Computed values

At the HSE06 level, a silicon vacancy (V_{Si}) in 4H-SiC (4H polytype, charge -3, spin 1/2, on the quasi-cubic site of Si, about Cs symmetry, nucleus: C with 3 Si at 1.83 to 1.84 Å, with the most spin) shows an A_iso(¹³C) of 115 MHz, an anisotropic ¹³C HFC A_aniso (A∥ = A_iso + 2A_aniso) of 57.9 MHz, a net spin within the atom's Voronoi cell of 0.665 electrons, a PAW-sphere s spin population of the atom of 0.027 electrons and a p-orbital spin population in the atom's PAW sphere of 0.330 electrons.